First-principles data

| Crystal | Symmetry | Case | Theory | Result |
|---|---|---|---|---|
| Au$_2$Se$_3$ | C2/c | recoil-free γ-ray resonance absorption by gold-197 | r²SCAN+rVV10 | electric quadrupole splitting at the gold nucleus 2.46 mm/s; zz component of the Au electric-field-gradient tensor in its principal axis system 22.7 ×10²¹ V/m²; EFG asymmetry parameter η at the Au site 0.37 |
| MnPd$_{14}$Au | P4/mmm | recoil-free γ-ray resonance absorption by gold-197 | DFT (r2SCAN) | electric quadrupole splitting at the gold nucleus 0.21 mm/s; zz component of the Au electric-field-gradient tensor in its principal axis system 1.98 ×10²¹ V/m²; EFG asymmetry parameter η at the Au site 0.00 |
| Ti$_4$Ru$_3$Ir | Pmmm | recoil-free γ-ray resonance absorption by iridium-193 | DFT (r2SCAN) | electric quadrupole splitting at the iridium nucleus 1.79 mm/s; zz component of the Ir electric-field-gradient tensor in its principal axis system 11.6 ×10²¹ V/m²; EFG asymmetry parameter η at the Ir site 0.12 |
| Ni$_6$IrPd | P4/mmm | recoil-free γ-ray resonance absorption by iridium-193 | DFT (r2SCAN) | electric quadrupole splitting at the iridium nucleus -0.25 mm/s; zz component of the Ir electric-field-gradient tensor in its principal axis system -1.62 ×10²¹ V/m²; EFG asymmetry parameter η at the Ir site 0.00 |
| IrPdSi$_2$ | Pmc2$_1$ | recoil-free γ-ray resonance absorption by iridium-193 | DFT (r2SCAN) | electric quadrupole splitting at the iridium nucleus 2.12 mm/s; zz component of the Ir electric-field-gradient tensor in its principal axis system 13.7 ×10²¹ V/m²; EFG asymmetry parameter η at the Ir site 0.14 |
| PdAuZn$_6$ | P4/mmm | recoil-free γ-ray resonance absorption by gold-197 | DFT (r2SCAN) | electric quadrupole splitting at the gold nucleus 0.05 mm/s |
| KAu$_2$AsS$_4$ | I222 | recoil-free γ-ray resonance absorption by gold-197 | r²SCAN+rVV10 | electric quadrupole splitting at the gold nucleus -4.94 mm/s; zz component of the Au electric-field-gradient tensor in its principal axis system -46.4 ×10²¹ V/m²; EFG asymmetry parameter η at the Au site 0.18 |
| FeIr$_2$Ge$_4$ | C2/m | recoil-free γ-ray resonance absorption by iridium-193 | DFT (r2SCAN) | electric quadrupole splitting at the iridium nucleus 2.31 mm/s; zz component of the Ir electric-field-gradient tensor in its principal axis system 14.6 ×10²¹ V/m²; EFG asymmetry parameter η at the Ir site 0.38 |
| La$_2$AgAuSn$_2$ | P3m1 | recoil-free γ-ray resonance absorption by gold-197 | DFT (r2SCAN) | electric quadrupole splitting at the gold nucleus 1.94 mm/s; zz component of the Au electric-field-gradient tensor in its principal axis system 18.3 ×10²¹ V/m²; EFG asymmetry parameter η at the Au site 0.00 |
| La$_6$RuAu$_2$O | P2$_1$/c | recoil-free γ-ray resonance absorption by gold-197 | DFT (r2SCAN) | electric quadrupole splitting at the gold nucleus -1.79 mm/s; zz component of the Au electric-field-gradient tensor in its principal axis system -15.5 ×10²¹ V/m²; EFG asymmetry parameter η at the Au site 0.74 |
| BaAuZn$_2$Al | I4mm | recoil-free γ-ray resonance absorption by gold-197 | DFT (r2SCAN) | electric quadrupole splitting at the gold nucleus -1.24 mm/s; zz component of the Au electric-field-gradient tensor in its principal axis system -11.7 ×10²¹ V/m²; EFG asymmetry parameter η at the Au site 0.00 |
| Ca$_3$Ir$_4$Ge$_{13}$ | Pm$\bar{3}$n | recoil-free γ-ray resonance absorption by iridium-193 | DFT (r2SCAN) | electric quadrupole splitting at the iridium nucleus 1.37 mm/s; zz component of the Ir electric-field-gradient tensor in its principal axis system 8.86 ×10²¹ V/m²; EFG asymmetry parameter η at the Ir site 0.00 |
| CaLa$_3$Au$_4$ | I4/mmm | recoil-free γ-ray resonance absorption by gold-197 | DFT (r2SCAN) | electric quadrupole splitting at the gold nucleus -0.14 mm/s; zz component of the Au electric-field-gradient tensor in its principal axis system -1.20 ×10²¹ V/m²; EFG asymmetry parameter η at the Au site 0.71 |
| CaAu$_3$Al$_7$ | R$\bar{3}$c | recoil-free γ-ray resonance absorption by gold-197 | DFT (r2SCAN) | electric quadrupole splitting at the gold nucleus -1.22 mm/s; zz component of the Au electric-field-gradient tensor in its principal axis system -11.1 ×10²¹ V/m²; EFG asymmetry parameter η at the Au site 0.50 |
| Mg4AuBi | Pmc21 | 197Au Mössbauer spectrum | DFT (r2SCAN) | electric quadrupole splitting at the gold nucleus -1.70 mm/s; zz component of the Au electric-field-gradient tensor in its principal axis system -15.1 ×10²¹ V/m²; EFG asymmetry parameter η at the Au site 0.62 |
| Ba$_3$Sr$_4$Au$_2$ | C2/m | recoil-free γ-ray resonance absorption by gold-197 | DFT (r2SCAN) | electric quadrupole splitting at the gold nucleus 0.34 mm/s; zz component of the Au electric-field-gradient tensor in its principal axis system 2.99 ×10²¹ V/m²; EFG asymmetry parameter η at the Au site 0.59 |